Calculations on Ga1 Nd1 O4 Sr1 (Cmcm) with HSE06 hybrid DFT (remark: 4f levels left out) yield a calculated band gap of 4.83 eV.
With HSE06 hybrid DFT, we obtain for Ca1 Cd1 Cs2 F6 (Fm-3m) a calculated band gap of 7.50 eV.